Simulation summary

BaAg3Sn (I4mm)
functional: r²SCAN
nearest neighbours (Ag–Sn): 2.75 Å
nearest neighbours (Ba–Ag): 3.56 Å

CsNiGaF₆ (Imma)
functional: r2SCAN+U
nearest neighbours (Ga–F): 1.87 Å
nearest neighbours (Ni–F): 1.97 Å
nearest neighbours (Cs–F): 3.03 Å